{"formula": "ZrV3N4", "sg": "Cmmm, no. 65", "xc": "PBEsol", "V/N [Å^3/atom]": 9.3}